According to r2SCAN+rVV10, single W atom on freestanding GaSe monolayer with one Se vacancy in the top Se layer (adsorption from the upper side, 63 sheet atoms per supercell) has a top filled electronic level, measured from the vacuum level on the side where the atom sits of -5.36 eV and an E_LUMO vs. vacuum level on the side with the atom of -4.56 eV.
At the r2SCAN+rVV10 level, isolated Hf atom on a suspended pristine 1H-MoTe2 monolayer (adatom binding site, substrate supercell of 63 atoms) shows a top filled electronic level, measured from the vacuum level on the side where the atom sits of -4.06 eV and an E_LUMO vs. vacuum level on the side with the atom of -3.73 eV.
At the harmonic transition-state theory on RPBE//rev-vdW-DF2 level, the cleavage of the Al–CH3CH(CH2)CH3 bond in Al(CH3CH(CH2)CH3)(acac)* to form Al(acac)* and CH3CH(CH2)CH3* on Al/Co-terminated CoAl(110) (acac: acetylacetonate) (remark: the program warned about an electronic state; an earlier saddle may be higher) shows a lg(k_fwd/s⁻¹) at 200 °C of 13.0, a lg(k_fwd/s⁻¹) at 300 °C of 13.1 and a lg(k_fwd/s⁻¹) at 400 °C of 13.1.
According to LDA, polar orthorhombic (Pca21) ZrO2 with Ge on 6.25% of the cation sites (clamped to the polar phase's (111) plane at +1% biaxial strain, in its own lowest orientation, one quasi-random Zr30Ge2O64 cell) (remark: not checked against measurements) has a calculated band gap E_g (counting any defect levels) of 3.7 eV.
At the LAK ΔSCF on r2SCAN geometries level, an O atom (of a hydroxyl; neighbours In at 2.16 Å (which has 6 O), In at 2.18 Å (5 O); H at 0.986 Å; 0.99 Å from the defect) at interstitial H (charge -1; as a hydroxyl; nearest metals In at 2.6 Å, In at 2.6 Å, Zn at 2.7 Å, In at 2.7 Å and In at 2.9 Å) in amorphous ternary oxide containing indium and zinc in a mole ratio of 1 to 1 (remark: a learned potential made the glass; it may ionize in a larger cell; metals trap two of the electrons, and in HSE06 such forms are almost never as stable as charge +1; without the cell's charged background, about 0.2 eV higher per unit of positive charge) shows an O 1s core-level binding energy shift relative to the O average in the defect-free film of 0.92 eV.
According to rev-vdW-DF2, O at a subsurface interstitial site of Si-terminated IrSi(011) (axes b < a < c, the most weakly bound atom of an adsorbed layer of 5.1 O atoms/nm² (4 per cell), with the others left on the surface, most stable site up to 2.15 Å deep) (remark: the layer reconstructs the surface, and other reconstructions may be lower; a whole plane shifted sideways, so it may depend on the slab's size; metastable, as a structure with another adatom moved lies lower) has an O z-coordinate relative to the top atoms of the clean slab (positive towards vacuum) of -1.70 Å, a r(O–nearest Si) of 1.70 Å, a r(O–nearest Ir) of 2.11 Å, a r(O···O) to the closest other O in the layer of 2.69 Å and a net Bader charge of O of -1.21 e.
At the r²SCAN level, monoclinic (P21/c) Hf0.5Zr0.5O2 with Ce on 6.25% of the cation sites (clamped to the polar phase's (111) plane at +2% biaxial strain, in its own lowest orientation, one quasi-random Hf15Zr15Ce2O64 cell) (remark: not checked against measurements) shows a ΔE vs. polar Pca21 film of -8.8 meV per formula unit.
At the RPBE//r2SCAN+rVV10 level, the removal of one surface atom as AgCl(g) on Cl adsorbed on clean Ag(111), coverage 20.8 nm⁻² (0.86 nm² supercell) (remark: not checked against measurements; a rebuilt layer, which a real surface needn't reach; an upper bound) shows an energy required for removal at the least strongly held site found, any ligands being taken from the surface of 0.68 eV.